Crystal & Symmetry & Case & Theory & Remark & Result \\
\hline
cubic Sr$_2$HfPbO$_6$ & Fm$\bar{3}$m, cubic & - & r2SCAN meta-GGA & - & formation energy -2.79 eV/atom \\
rhombohedral In$_3$Ga$_2$P$_4$As & R3m, rhombohedral & - & GFN1-xTB (tight binding) & - & bulk modulus 68 GPa \\
Mg2 O8 S1 Se1 & #38 & - & PBE+U & - & calculated band gap 3.64 eV \\
orthorhombic Pb$_3$ZrTi$_2$O$_9$ & Pmm2, orthorhombic & +1% biaxial strain in the (001) plane & GLLB-SC & doubtful & electron effective mass 1.56 m_e \\